| Crystal | Symmetry | System | Functional | WF [eV] |
|---|---|---|---|---|
| PdCu3Zn4 | I4/mmm | (112) surface | r²SCAN | 4.5 |
| PdCu5Zn6 | P-3m1 | (11-20) surface | r²SCAN | 4.8 |
| BaTaO3 | Pm-3m | (111) surface | r²SCAN | 2.4 |
| B2 Ni1 W1 | Pnma, No. 62 | (210) surface plane, without spin polarization | r²SCAN | 4.8 |